Simulation summary

Crystal; Symmetry; System; Theory; Volume [Å³ per atom]
Ag4CoCuSn2; Pm; 1 + 1 superlattice; PET-OMat-S (machine-learned potential); 17.6
GeSi; Pmma, #51; 1 + 1 superlattice; GFN1-xTB (tight binding); 23.1
CdHgS2 (cadmium mercury sulfide); Pmc2_1, #26; 1 + 1 superlattice; Stillinger-Weber (force field); 25.0
TaWMo2P4 (tantalum tungsten molybdenum phosphide); Pmm2, #25; -; SevenNet-l3i5 (machine-learned potential); 14.9
HfNbCN; R3m; 2 + 2 superlattice; DFT (PBEsol); 11.2
HfZrTi2N2 (hafnium zirconium titanium nitride); Pm, #6; 1 + 1 superlattice; vdW-DF-cx; 13.9
FePdPt2; P4/mmm; -; DFT (PBEsol); 14.3
WMoNi6; P-6m2; -; RPBE; 12.2